GW (G0W0@r²SCAN) gives Na2SnBrI3 (space group I4mm, no. 107) (pressurized to 3 GPa) a theoretical electronic band gap of 1.07 eV.

DFT-r2SCAN gives HfPd2O6 (space group P-31m, no. 162) a theoretical electronic band gap of 1.42 eV.

r²SCAN+rVV10 gives C4H10F4GeS2 (space group P21/c, no. 14) (pressurized to 6 GPa) a theoretical electronic band gap of 5.04 eV.

GW (G0W0@PBE) predicts that cubic Na3SbSe4 (space group I-43m, no. 217) (pressurized to 1.5 GPa) has a theoretical electronic band gap of 1.91 eV.

HSEsol gives In2O3 (space group Cmc21, no. 36) (+3% equibiaxial strain in (001), other strain components zero) a theoretical electronic band gap of 2.34 eV. When unstrained In2O3 (cubic, Ia-3) is measured, the band gap is 2.8 eV.

PBEsol+SOC predicts that BaMn2Pb2 (space group I4/mmm, no. 139) (in the BaMn2Sn2 lattice) has a theoretical electronic band gap of 0.00 eV.

DSH gives CTe2 (space group Pbcn, no. 60) a theoretical electronic band gap of 1.99 eV.

HSEsol gives PbCoS2 (space group P4/nmm, no. 129) (non-spin-polarized) a theoretical electronic band gap of 0.00 eV.